Simulation summary

With DFT-r2SCAN, we obtain for BiRuFe2O6 (R3) (at 2.5 GPa) (remark: not the ground state) a density of states within about 0.2 eV of the Fermi energy of 0.507 states/eV per atom, a spin polarization near the Fermi level of -76.16 % and a maximum site-projected spin moment of 3.810 Bohr magnetons.